DFT results

compound, symmetry, system, functional, result
Cs₃RbAgI₃, #166, nonmagnetic calculation, r²SCAN+rVV10, calculated least direct gap 2.35 eV
ScRh₃H₄, #221, -, r2SCAN meta-GGA, net magnetic moment 0.0 μB/atom
BiBTeO₅, #1, -, r²SCAN+rVV10, volume 14 Å³/atom
VOsSb, #216, -, r2SCAN meta-GGA, density 10.92 g/cm³; cohesive energy 5.29 eV/atom